## H-covered Si(110), reaction BCl3(g) + H* → BCl2* + HCl(g) (exchange with a surface group; the two bonds swap partners) at a surface Si atom, 1.25 nm² cell
transition-state theory on rev-vdW-DF2//r²SCAN+rVV10 results
remark: not checked against measurements
log10 of the reaction rate per free site in s⁻¹ from the gas at 1 Torr and 400 °C: -9.7
log10 of the reaction rate per free site in s⁻¹ from the gas at 1 Torr and 600 °C: -6.9
log10 of the reaction rate per free site in s⁻¹ from the gas at 1 Torr and 800 °C: -5.1
log10 of the reaction rate per free site in s⁻¹ from the gas at 1 Torr and 1000 °C: -3.8
log10 of the rate constant in s⁻¹ from the adsorbed state at 400 °C: -1.0
log10 of the rate constant in s⁻¹ from the adsorbed state at 600 °C: 2.1

## Si₀.₅Ge₀.₅(001) 2×1 surface with spectator H adatoms away from the reaction site, reaction Ge2H6(g) → GeH3* + GeH3* (dissociative adsorption) at the two atoms of one dimer (bare Si and bare Si), 2.46 nm² cell
transition-state theory on r²SCAN+rVV10 results
remark: this method missed its lab check on barriers; a lower path may exist; one random arrangement of the alloy
log10 of the reaction rate per free site in s⁻¹ from the gas at 1 Torr and 400 °C: 0.0
log10 of the reaction rate per free site in s⁻¹ from the gas at 1 Torr and 600 °C: 0.4
log10 of the reaction rate per free site in s⁻¹ from the gas at 1 Torr and 800 °C: 0.6
log10 of the reaction rate per free site in s⁻¹ from the gas at 1 Torr and 1000 °C: 0.9
log10 of the rate constant in s⁻¹ from the adsorbed state at 400 °C: 7.6
log10 of the rate constant in s⁻¹ from the adsorbed state at 600 °C: 8.6

## NH₂/NH-terminated β-Si₃N₄(0001) (6.0 NH₂/nm², 6.0 NH/nm²), etch step (*N)2(*NH)SiH + HF(g) → (*N)2(*NH)SiF + H2(g) (HF replacing H), 1.50 nm² cell
transition-state theory on HSE06-D3(BJ)//r²SCAN+rVV10 with a CCSD(T) cluster correction results
remark: r2SCAN+rVV10 missed its lab check on barriers
log10 of the reaction rate per free site in s⁻¹ from the gas phase at 1 Torr and 25 °C: -19.3
log10 of the reaction rate per free site in s⁻¹ from the gas phase at 1 Torr and 250 °C: -9.8
log10 of the reaction rate per free site in s⁻¹ from the gas phase at 1 Torr and 600 °C: -4.6
log10 of the rate constant in s⁻¹ for reaction from the adsorbed state at 25 °C: -16.1
log10 of the rate constant in s⁻¹ for reaction from the adsorbed state at 250 °C: -3.7
log10 of the rate constant in s⁻¹ for reaction from the adsorbed state at 600 °C: 3.0

## α-cristobalite SiO₂(101) with 4.9 Q3 silanols per nm², etch step (*NH)(*O)2SiF + HCl(g) → (*O)2SiClF···*NH2 (HCl adding across the Si-N back bond; NH in place of one of the site's O neighbours), 1.63 nm² cell
transition-state theory on r²SCAN+rVV10 results
remark: this method missed its lab check on barriers
log10 of the reaction rate per free site (s⁻¹) from the gas at 1 Torr and 25 °C: -6.0
log10 of the reaction rate per free site (s⁻¹) from the gas at 1 Torr and 250 °C: -2.5
log10 of the reaction rate per free site (s⁻¹) from the gas at 1 Torr and 600 °C: -0.6
log10 of the rate constant (s⁻¹) from the adsorbed state at 25 °C: -1.8
log10 of the rate constant (s⁻¹) from the adsorbed state at 250 °C: 4.0
log10 of the rate constant (s⁻¹) from the adsorbed state at 600 °C: 7.0

## adsorbate-free Ge(001)-(2×1), reaction GeH4(g) → GeH3* + H* (dissociative adsorption) at neighbouring atoms of two dimers in one row (bare Ge and bare Ge), 2.56 nm² cell
transition-state theory on HSE06-D3(BJ)//r²SCAN+rVV10 results
remark: r2SCAN+rVV10 missed its lab check on barriers
log10 of the reaction rate per free site in s⁻¹ from the gas at 1 Torr and 300 °C: 0.5
log10 of the reaction rate per free site in s⁻¹ from the gas at 1 Torr and 400 °C: 0.9
log10 of the reaction rate per free site in s⁻¹ from the gas at 1 Torr and 500 °C: 1.2
log10 of the rate constant in s⁻¹ from the adsorbed state at 300 °C: 6.1
log10 of the rate constant in s⁻¹ from the adsorbed state at 400 °C: 7.0
log10 of the rate constant in s⁻¹ from the adsorbed state at 500 °C: 7.7

## HfF₄(100) slab, ligand transfer F* + BCl3 → Cl* + BFCl2, which hands Cl to a top Hf atom (originally bonded to 6 F), 1.52 nm² cell
transition-state theory on r²SCAN+rVV10 results
remark: this method missed its lab check on barriers
log10 of the reaction rate per free site (s⁻¹) from the gas at 1 Torr and 150 °C: 3.8
log10 of the reaction rate per free site (s⁻¹) from the gas at 1 Torr and 250 °C: 3.3
log10 of the reaction rate per free site (s⁻¹) from the gas at 1 Torr and 350 °C: 2.9
log10 of the rate constant (s⁻¹) from the adsorbed state at 150 °C: 8.8
log10 of the rate constant (s⁻¹) from the adsorbed state at 250 °C: 9.4
log10 of the rate constant (s⁻¹) from the adsorbed state at 350 °C: 9.8

## clean Si(001)-2×1 with a single C atom immediately beneath the site, reaction GeH4(g) → GeH3* + H* (dissociative adsorption) at the two atoms of one dimer (bare Si and bare Si), 2.36 nm² cell
transition-state theory on RPBE//r²SCAN+rVV10 results
remark: r2SCAN+rVV10 missed its lab check on barriers; a barrierless path may exist
log10 of the reaction rate per free site in s⁻¹ from the gas at 1 Torr and 400 °C: 0.3
log10 of the reaction rate per free site in s⁻¹ from the gas at 1 Torr and 600 °C: 1.0
log10 of the reaction rate per free site in s⁻¹ from the gas at 1 Torr and 800 °C: 1.5
log10 of the reaction rate per free site in s⁻¹ from the gas at 1 Torr and 1000 °C: 1.8